Computed values

With r2SCAN, we obtain for a substitutional arsenic impurity at the silicon site next to a substitutional aluminum impurity at the silicon site (As_Si–Al_Si) in low quartz (SiO2) (net spin 1 μB at charge +1 and 0 μB at charge 0) (remark: such energies were too low in their lab check) an Eem for electron capture at q = +1 (vertical, if radiative) of 5.96 eV and a vertical photoionization energy for hole emission from charge state +1 of 0.64 eV.

With transition-state theory on r2SCAN+rVV10, we obtain for the reaction Hf-N + H2 → Hf-H + H-N of one molecule with one Hf-N bond in vitreous Hf2Si2O5N2 (at one 2.05 Å bond picked for a low transition state, with the attacked Hf bonded to 4 O and 1 N, and the leaving N to 1 Si and 2 Hf at angles of 99° and 122° to the bond) (remark: not checked against measurements; a learned potential made the glass; the attacked bond doesn't fully break; no tunnelling or back reaction) a lg A at 25 °C (prefactor A in s⁻¹, incl. ZPVE contribution) of 13.8, a lg A at 400 °C (prefactor A in s⁻¹, incl. ZPVE contribution) of 13.3 and a lg A at 900 °C (prefactor A in s⁻¹, incl. ZPVE contribution) of 13.1.

Calculations on a substitutional lanthanum impurity at the aluminum site next to a substitutional germanium impurity at the aluminum site (La_Al–Ge_Al) in alpha-Al2O3 in R-3c, #167 (charge +1, atom: Ge with 6 O at 1.88 to 1.93 Å, part of the defect) with r2SCAN ΔSCF (remark: such values missed their lab check) yield a Ge 2p core-level binding energy shift relative to substitutional Ge on the Al site in charge state +1 of -0.31 eV, an initial-state Ge 2p binding-energy shift with respect to the Ge_Al defect with charge +1 of -0.29 eV and a core-hole screening contribution to the Ge 2p binding-energy shift with respect to substitutional Ge_Al with charge +1 of -0.02 eV.

Calculations on an In atom (bonded to 1 H at 2.05 Å and 5 O at 2.09 to 2.30 Å; bonded to the added H; 1.1 Å into the amorphous In3GaZn2O8 from the interface) at an O vacancy with added H (charge +1; 0.8 Å into the amorphous In3GaZn2O8 from the interface) in a stack of amorphous Al2O3/amorphous In3GaZn2O8 heterostructure with r2SCAN ΔSCF on HSE06 geometries (remark: atoms' shifts narrowly missed their lab check; one small model of the interface) yield an In 3d BE shift (reference: mean peak position inside the amorphous In3GaZn2O8, defect absent) of 0.76 eV.

With PBE0-D3(BJ)/SMD//B3LYP-D4 with no outer waters, we obtain for the aqueous conversion of [Mn(C3H2O4)(OH)(H2O)3]⁻ (trigonal bipyramidal, sextet, ligand bound by 1 carboxyl O) to [Mn(C3H2O4)(OH)(H2O)]⁻ (tetrahedral, sextet, ligand bound by 2 carboxyl O) (balanced by liquid water; ligand, in any protonation state: malonate) (remark: not checked against measurements) a standard Gibbs free energy change at 25 °C of -16.1 kJ mol⁻¹.

With ωB97M-V/SMD//B3LYP-D4 with no outer waters, we obtain for the aqueous equilibrium [Pt(SO4)(H2O)3] + SO4²⁻ ⇌ [Pt(SO4)2(H2O)2]²⁻ + H2O (ligand, in any protonation state: sulfate) (remark: this method missed its lab check; the method's mean absolute error on like measurements is 9.3 log units) a log10 of the stability constant at 25 °C of 10.4 and a standard reaction Gibbs energy at 25 °C of -59.6 kJ mol⁻¹.

Calculations on H interstitial near the amorphous ZrO2/amorphous Al2O3 interface (1.6 Å into the amorphous ZrO2 from interface 2, bonded to 1 O at charge +1, bonded to 2 Zr at charge -1) with r2SCAN (remark: one site in one model; its depth differs with its charge; the same calculation in HSE06 missed its lab check) yield a (+1/-1) charge transition level above the VBM of amorphous ZrO2 of 2.75 eV.

With r2SCAN+rVV10, we obtain for monoclinic (P21/c) HfO2 with La on 6.25% of the cation sites and compensating vacancies on 1.56% of the O sites (clamped to the polar phase's (001) plane at 0% biaxial strain, in its own lowest orientation, one quasi-random Hf30La2O63 cell) (remark: not checked against measurements) a smallest of the three pseudocubic lattice parameters of 5.043 Å, a bpc (apc ≤ bpc ≤ cpc) of 5.261 Å and a largest pseudocubic lattice parameter of 5.263 Å.